Simulation summary

When an F atom (in ClF; bonded to Cl) of reacted ClF3 (split into ClFO (with O from the slab, with no bond to the surface) and 2 × F (on Al)) on amorphous Al2O3 with 7.2 OH per nm² (coverage 0.90 per nm²) is calculated with r²SCAN ΔSCF on r²SCAN+rVV10 geometries (remark: not checked against measurements; one small patch, and a learned potential made the glass; the surface is metastable, as it has a lower form; other products may be lower), the initial-state effect on the fluorine 1s binding-energy shift with respect to F bound to Cl in gas-phase ClF3, an average over 3 such atoms is -0.55 eV.